{"formula": "amorphous In-Ga-Zn oxide (In:Ga:Zn = 2:1:3)", "case": "O atom (bonded to 3 In and 1 Zn; 3.66 Å from the defect) at an O vacancy holding one H (charge -1; as H on metal; the missing O was bonded to 2 In, 1 Ga and 1 Zn; nearest metals In at 1.8 Å, In at 2.2 Å, Ga at 2.4 Å, Zn at 2.8 Å and Zn at 3.4 Å)", "xc": "r2SCAN", "remark": "not checked against measurements; a learned potential made the glass; it may ionize in a larger cell; metals trap two of the electrons, and in HSE06 such forms are almost never as stable as charge +1; includes a lasting rearrangement of the glass; without the cell's charged background, about 0.2 eV higher per unit of positive charge; with the core hole its sign may differ", "initial-state O 1s binding-energy shift (relative to its element's mean in the defect-free film) [eV]": -0.26, "initial-state O 1s binding-energy shift (relative to the same atom without the defect) [eV]": 0.33}
{"formula": "bare (111)-oriented silver surface", "case": "surface Ag atom (bonded to 9 Ag, and to O of the adsorbate; level with the adsorbate-free surface's top heavy atom) beside the adsorbed product of the step MoO2Cl2 → MoO2Cl* + Cl*, adsorption density 0.87 nm⁻²", "xc": "r²SCAN+rVV10", "remark": "the product may have lower forms", "shortest bond length Ag-Ag [Å]": 2.85, "longest bond length Ag-Ag [Å]": 2.92, "bond length Ag-O (to the adsorbate) [Å]": 2.48}
{"formula": "the reaction Si2H6* + F* → SiH3SiH2* + HF* on Si-terminated Mo5Si3(110)", "xc": "harmonic transition-state theory on rev-vdW-DF2", "remark": "this method missed its lab check on barriers; an earlier saddle may be higher; a reactant or product has no intact minimum", "log10 of the backward rate constant in s⁻¹ (300 °C, per site at unit coverages)": 8.3}
{"formula": "near-interface V_Ga for SiO2 on polar-face GaN", "case": "5.9 Å into the GaN from interface 1 (Ga-face (0001) GaN against SiO2), site bonded to 4 N", "xc": "HSE06", "remark": "one site in one model; the defect moves or rebonds away from this site; not converged with the cell's size; an unsure charge correction; this method missed its lab check", "transition level above valence band of GaN (+4/+3) [eV]": 0.17, "transition level below conduction band of GaN (+4/+3) [eV]": 3.04, "transition level above valence band of amorphous SiO2 (+4/+3) [eV]": 1.18, "transition level below conduction band of amorphous SiO2 (+4/+3) [eV]": 6.29, "transition level above valence band of GaN (+3/+2) [eV]": 0.84, "transition level below conduction band of GaN (+3/+2) [eV]": 2.37}
{"formula": "aqueous Ge–Ge hydrolysis of the germanium model cluster Ge(GeH3)(OH)2–GeH3", "case": "4 additional explicit water molecules, pure water, associative mechanism", "xc": "ωB97M-V/SMD//B3LYP-D4", "remark": "this method missed its lab check; in ωB97M-V/SMD it lies below a neighboring minimum, so is no barrier from that side", "Gibbs energy of the first transition state relative to the separated reactants (Ge-O forms and 2 H transfers, 25 °C) [kJ/mol]": 95.6, "Gibbs energy of the second transition state relative to the separated reactants (Ge-Ge breaks, 25 °C) [kJ/mol]": 132.6, "Gibbs energy of the third transition state relative to the separated reactants (H transfer, 25 °C) [kJ/mol]": 131.0}
{"formula": "cubic yttrium sesquioxide", "case": "complex formed by Al incorporated on the Y sublattice and an O-site vacancy (AlY–VO), charge +1, spin 1/2, on the Y site with 6 O at a mean 2.28 Å, about C1 symmetry, nucleus: Al with 4 O at 1.83 to 1.88 Å, part of the defect, 3.72 Å from the atom with the most spin", "xc": "r²SCAN on HSE06 geometries", "quadrupole coupling eQVzz/h of ²⁷Al [MHz]": 3.43, "net spin on the atom (in its Voronoi cell) [electrons]": 0.024}
{"formula": "InAlP2", "sg": "P-4m2, tetragonal", "case": "Ru incorporated on the In sublattice (RuIn)", "xc": "r²SCAN with HSE06 band edges", "zero phonon line (electron capture at charge +1) [eV]": 1.33, "relaxation energy (electron capture at charge +1) [eV]": 0.23, "mean phonon energy (electron capture at charge +1) [meV]": 34, "lower bound on the Huang Rhys factor (electron capture at charge +1)": 6.6, "classical barrier to nonradiative capture (electron capture at charge +1) [eV]": 1.35, "emission width at 300 K (electron capture at charge +1) [eV]": 0.27}
{"formula": "zinc-blende ZnSe", "case": "As incorporated on the Se sublattice (AsSe), most stable configuration of each charge state", "xc": "HSE06", "remark": "not checked against measurements", "change in formation energy at a hydrostatic volume change of -1.5% (charge 0) [meV]": 12, "change in formation energy at a hydrostatic volume change of +1.5% (charge 0) [meV]": -14, "change in formation energy at -2% biaxial strain in the (001) plane in the most favourable orientation (charge 0) [meV]": -39, "change in formation energy at +2% biaxial strain in the (001) plane in the most favourable orientation (charge 0) [meV]": -58, "change in formation energy at -1% strain under uniaxial stress along [110] in the most favourable orientation (charge 0) [meV]": -22, "change in formation energy at +1% strain under uniaxial stress along [110] in the most favourable orientation (charge 0) [meV]": -16}
{"formula": "amorphous In-Zn-O with In:Zn = 1:2", "case": "In atom (bonded to 6 O at 2.10 to 2.34 Å), quenched, defect-free, sample ID 5", "xc": "HSE06 on r²SCAN geometries", "remark": "such values missed their lab check, which had only other elements; a learned potential made the glass", "quadrupole coupling C_Q of ¹¹⁵In [MHz]": 197}
{"formula": "CoCl adsorbate on the Co/Si-terminated CoSi(100) slab with a pre-existing Si adlayer of 13.7 atoms nm⁻²", "case": "simulation cell of 1.17 nm² in the surface plane", "xc": "optB88-vdW//rev-vdW-DF2", "remark": "the same calculation in rev-vdW-DF2 missed its lab check on clean surfaces; the surface itself rearranges; the layer rearranges into a higher form than its reference, and a lower one may exist", "formation energy (against Co(s), HCl(g) and H2(g)) [eV]": -1.55, "change in adsorption energy from the clean surface (positive if weaker) [eV]": -0.64}
{"formula": "3C-carborundum", "case": "complex formed by Al incorporated on the Si sublattice and B incorporated on the Si sublattice (AlSi–BSi), most stable configuration of each charge state", "xc": "DD-r²SCAN", "remark": "not checked against measurements", "transition level above valence band (0/-1) [eV]": 0.61, "pressure coefficient of the transition level's height above the valence band (0/-1) [meV/GPa]": -8, "pressure coefficient of the transition level's depth below the conduction band (0/-1) [meV/GPa]": 6}
{"formula": "InGaZnO4", "sg": "P2/m", "case": "W on In's site next to Zn on Ga's site, Ga and Zn ordered in rows, charge +1, spin 1/2, on the In site with 6 O at a mean 2.19 Å, about C1 symmetry, nucleus: W with 6 O at 1.87 to 2.07 Å, part of the defect and with the most spin", "xc": "r²SCAN on HSE06 geometries", "net spin on the atom (in its Voronoi cell) [electrons]": 0.744}